Crystal & Space group & System & Theory & Remark & Result \\
\hline
magnesium at the Σ13 (510)[001] symmetric tilt boundary of body-centered cubic Mo & - & one solute atom per 0.76 nm² & RPBE & only its sign in r2SCAN was checked against measurements & solute-induced change in the work of separation per solute atom in the Rice-Wang model, lowest-energy site on either fracture surface (negative = embrittling) -1.30 eV \\
BaRu₂P₂ & I4/mmm, #139 & r2SCAN structure & DFT (r2SCAN) & - & resistivity–mean free path product for transport along a, constant-λ approximation 20.2 ×10⁻¹⁶ Ω m²; (ρ₀λ)_c, constant mean free path 35.0 ×10⁻¹⁶ Ω m²; ρλ product (constant mean free path, from the direction-averaged conductivity) 23.5 ×10⁻¹⁶ Ω m² \\